First-principles data

Calculations on orthorhombic NaAl₅Ti₂O₁₂ [No. 55] with r2SCAN meta-GGA yield an electron effective mass along c of 2.8 m0 and an electron effective mass along a of 34 m0. Calculations on triclinic C₁₈H₂₈CoN₁₄O₂S₂ [No. 2] with r²SCAN+rVV10 yield a me* (5° from [11̄0]) of 13 m0. With r²SCAN+rVV10, we obtain for triclinic TlRuBrCl₆ [No. 1] a [11̄0]-direction electron mass of 3.3 m0 and a me* (22° from [111̄]) of 33 m0. Calculations on triclinic C₁₅H₁₉NO₂ [No. 2] with r²SCAN+rVV10 yield a me* (5° from [111]) of 8.8 m0, a me* (13° from [111̄]) of 10 m0 and a me* (16° from [11̄0]) of 24 m0. With r²SCAN+U+rVV10, we obtain for orthorhombic VOCl [No. 59] a me*[010] of 2.4 m0 and an electron effective mass along a of 4.7 m0. With r2SCAN meta-GGA, we obtain for rhombohedral Ca₃Nb₄O₁₂F₂ [No. 166] an electron effective mass in the ab plane of 1.0 m0 and an electron effective mass along c of 0.62 m0. With r²SCAN+rVV10, we obtain for monoclinic Ge₂OF₂ [No. 12] a me* (15° from [101̄]) of 0.95 m0, a me*[010] of 1.1 m0 and a me* (18° from [101]) of 3.7 m0. With r²SCAN+rVV10, we obtain for monoclinic NaLaI₄ [No. 10] a me*[010] of 0.89 m0, an electron effective mass at 15° from the normal to the bc plane of 8.1 m0 and a me* at 15° from c of 24 m0.